DFT results

Task: estimate the r2SCAN result for SrCaMg4P2As2 (space group Cm).
Answer: avg. distance from Ca to its 6 NNs 3.098 Å and avg. distance from Sr to its 6 NNs 3.128 Å

Q: What does r2SCAN give for monoclinic BaCa$_2$Pb$_3$S$_6$ (space group C2/m)?
A: The avg. distance from Ca to its 6 NNs is 2.898 Å and the avg. distance from Ba to its 6 NNs is 3.088 Å.

Q: What does r2SCAN give for monoclinic SrCa$_5$Se$_6$ (space group C2/m)?
A: The avg. distance from Ca to its 6 NNs is 2.985 Å.